Simulation summary

Formula  Symmetry  Case  Theory  Remark  Result  measured
BaMo<sub>4</sub>O<sub>8</sub>(PO<sub>4</sub>)<sub>2</sub>  I-42m  point defect O<sub>i</sub>, at the allowed chemical potentials that minimize its formation energy  r²SCAN with HSE06 band edges  further charges may be stable  defect formation energy of the 0 charge state for E<sub>F</sub> at the valence band edge 2.11 eV; defect formation energy of the -1 charge state for E<sub>F</sub> at the valence band edge 3.94 eV; defect formation energy of the -2 charge state for E<sub>F</sub> at the valence band edge 6.87 eV  -
BaMnAsF  P4/nmm  (101) face, As-terminated, with MnF beneath  r2SCAN  -  outward relaxation of surface As atoms relative to the slab center -0.11 angstrom  -
La<sub>3</sub>CuN<sub>3</sub>  P4/mmm  (001) face, LaN-terminated, with Cu beneath and, on the other side, LaN-terminated, with LaN and Cu beneath  r2SCAN  -  mean surface energy γ 1.01 J m⁻²; mean tensile surface stress averaged over in-plane directions 1.9 N/m  -
antimonselite (Sb<sub>2</sub>Se<sub>3</sub>)  -  (101) face, Se-terminated, with Se beneath, from the bulk band edges  HSE06  -  E<sub>vac</sub> − E<sub>CBM</sub> 4.5 eV  Sb2Se3 (Pnma): electron affinity 4.15 eV
delafossite AgAlO2  R-3m, No. 166  Ag-site Sm, in equilibrium with the host's decomposition products  r²SCAN with HSE06 band edges  further charges may be stable  defect formation energy of the +2 charge state for E<sub>F</sub> at the valence band edge 2.69 eV; defect formation energy of the +1 charge state for E<sub>F</sub> at the valence band edge 4.77 eV; defect formation energy of the 0 charge state for E<sub>F</sub> at the valence band edge 7.30 eV  -
Cu3MgFe2O8 (copper magnesium iron oxide)  R-3m  (01-12) facet, outermost layer a half-occupied layer of Fe, subsurface CuMgO4  r2SCAN  -  workfunction 5.2 eV  -
InGeS<sub>3</sub>  P-31m  point defect As<sub>S</sub>  r²SCAN+rVV10 with HSE06 band edges  -  no. of unpaired e⁻ (charge +3) 0.00; no. of unpaired e⁻ (charge +2) 1; no. of unpaired e⁻ (charge +1) 0.00; no. of unpaired e⁻ (charge 0) 1; no. of unpaired e⁻ (charge -1) 0.00  -
Sn<sub>4</sub>P<sub>3</sub>  R-3m  (10-14) face, Sn-terminated, with P beneath  r2SCAN  -  direction-averaged surface stress (tensile positive) 0.1 N/m  -
Sr-åkermanite (Sr<sub>2</sub>MgSi<sub>2</sub>O<sub>7</sub>)  -  (100) face, O-terminated, with Sr beneath, from the bulk band edges  HSE06  -  E<sub>vac</sub> − E<sub>CBM</sub> 1.8 eV  -
chalcopyrite AgGaSe2  I-42d  interstitial Se  r²SCAN with HSE06 band edges  -  donor level (0/+1) above E<sub>v</sub> 0.36 eV; donor level (0/+1) below E<sub>c</sub> 1.04 eV  -
C4H10CuN2O4  C2/m  -  r²SCAN+rVV10  -  bulk interlayer spacing 3.56 angstrom; min. interlayer contact length 2.06 angstrom  -
InPS4  I-4  interstitial H  r²SCAN with HSE06 band edges  -  transition level (-1/+1) above E<sub>v</sub> 2.06 eV; transition level (-1/+1) below E<sub>c</sub> 1.44 eV  -
KMo<sub>2</sub>O<sub>2</sub>Cl<sub>6</sub>  C2/m  -  r²SCAN+U+rVV10  -  total magnetic moment per atom 0.0 μ_B/atom  -
w-AlN  -  (B<sub>Al</sub> + Y<sub>Al</sub>) complex  HSE06  -  net magnetic moment of the defect with charge +1 1 Bohr magnetons; net magnetic moment of the defect with charge 0 0 Bohr magnetons; net magnetic moment of the defect with charge -1 1 Bohr magnetons  -
CaP4O11  Cmce  F on O's site, site 8f at 0 0.13 0.4, in the growth that favours it most  r²SCAN with HSE06 band edges  -  defect formation energy of the +1 charge state for E<sub>F</sub> at the valence band edge -2.70 eV; defect formation energy of the 0 charge state for E<sub>F</sub> at the valence band edge 1.94 eV; defect formation energy of the -1 charge state for E<sub>F</sub> at the valence band edge 5.78 eV  -
Ga<sub>5</sub>P<sub>3</sub>Se<sub>3</sub>  Pmm2  point defect N<sub>Se</sub>, Wyck. 2h, x/a = 0.5, y/b = 0.34, z/c = 0.73  r²SCAN with HSE06 band edges  further charges may be stable  acceptor level (-1/0) above E<sub>v</sub> 0.49 eV; acceptor level (-1/0) below E<sub>c</sub> 1.10 eV  -
alpha-SnO  -  (F<sub>O</sub> + H<sub>i</sub>) complex  HSE06  shallow levels aren't counted  maximum stable charge 2 e; lower limit of the stable charge-state range 0 e  -
Bi2Ti4O11  C2/c  interstitial Ti  r²SCAN with HSE06 band edges  further charges may be stable  transition level (0/+4) above E<sub>v</sub> 3.16 eV; transition level (0/+4) below E<sub>c</sub> 0.44 eV  -
chalcopyrite ZnGeAs<sub>2</sub>  I-42d  point defect Sb<sub>Ge</sub>, at the allowed chemical potentials that minimize its formation energy  r²SCAN with HSE06 band edges  further charges may be stable  defect formation energy of the +1 charge state for E<sub>F</sub> at the valence band edge 0.23 eV; defect formation energy of the 0 charge state for E<sub>F</sub> at the valence band edge 1.26 eV; defect formation energy of the -1 charge state for E<sub>F</sub> at the valence band edge 2.56 eV  -
ScMgPd<sub>2</sub>Ga<sub>2</sub>  P-3m1  (0001) face, Mg-terminated, with PdGa beneath and, on the other side, PdGa-terminated, with Sc beneath  r2SCAN  -  mean surface energy γ 1.03 J m⁻²; mean tensile surface stress averaged over in-plane directions 0.5 N/m  -
FeNi<sub>7</sub>  Fm-3m  (110) face, FeNi<sub>3</sub>-terminated, with 4 Ni beneath and, on the other side, terminated by 4 Ni, with FeNi<sub>3</sub> beneath  r2SCAN  -  mean surface energy γ 2.54 J m⁻²; mean tensile surface stress averaged over in-plane directions 1.6 N/m  -
Sr<sub>4</sub>FeSbO<sub>8</sub>  Cmmm  (010) face, terminated by 2 O, with 2 Sr beneath, from the bulk band edges  HSE06  -  E<sub>vac</sub> − E<sub>VBM</sub> 4.4 eV  -
Ba<sub>4</sub>PtTi<sub>2</sub>O<sub>10</sub>  Cmce  point defect V<sub>Ba</sub>, Wyckoff position 8f (0, 0.23, 0.1)  r²SCAN with HSE06 band edges  further charges may be stable  300 K emission peak width (FWHM) for capture of a CBM electron by the -1 charge state 0.59 eV  -
spinel CuCr<sub>2</sub>S<sub>4</sub>  -  (110) face, CuCrS<sub>2</sub>-terminated, with S beneath  r2SCAN  -  workfunction 5.7 eV  -
2H delafossite CuInO<sub>2</sub>  -  point defect Cl<sub>O</sub>  HSE06  -  donor level (0/+1) above E<sub>v</sub> 1.58 eV; donor level (0/+1) below E<sub>c</sub> 0.10 eV  -
zincite (ZnO)  -  point defect Cl<sub>O</sub>  r²SCAN with HSE06 band edges  further charges may be stable  donor level (0/+1) below E<sub>c</sub> 0.03 eV  -
Ag2O3  Fdd2  interstitial Cu  r²SCAN with HSE06 band edges  -  no. of unpaired e⁻ (charge +2) 1; no. of unpaired e⁻ (charge +1) 2; no. of unpaired e⁻ (charge 0) 1  -
SiS<sub>2</sub>  P2<sub>1</sub>/c  point defect Al<sub>Si</sub>  HSE06  further charges may be stable  acceptor level (-1/0) above E<sub>v</sub> 0.70 eV; acceptor level (-1/0) below E<sub>c</sub> 3.38 eV  -
tetragonal InTe  I4/mcm  (100) face, Te-terminated, with 2 In beneath  r²SCAN+rVV10  -  γ<sub>surf</sub> 0.3 J m⁻²  -
SrGa<sub>2</sub>As<sub>2</sub>  P2/m  (210) face, Ga-terminated, with 2 Ga beneath, from the bulk band edges  HSE06  -  E<sub>vac</sub> − E<sub>CBM</sub> 2.7 eV  -
CdGa<sub>4</sub>As<sub>4</sub>S  R3m  point defect F<sub>S</sub>  r²SCAN with HSE06 band edges  -  transition level (-1/+1) above E<sub>v</sub> 0.92 eV; transition level (-1/+1) below E<sub>c</sub> 0.32 eV  -
Ba<sub>2</sub>Bi<sub>2</sub>O<sub>2</sub>S<sub>3</sub>  C2/m  (010) face, Ba<sub>2</sub>Bi<sub>2</sub>O<sub>2</sub>S<sub>3</sub>-terminated, with Ba<sub>2</sub>Bi<sub>2</sub>O<sub>2</sub>S<sub>3</sub> beneath  r²SCAN+rVV10  -  outward relaxation of surface Bi atoms relative to the slab center -0.17 angstrom; outward relaxation of surface O atoms relative to the slab center 0.08 angstrom; outward relaxation of surface Ba atoms relative to the slab center 0.04 angstrom  -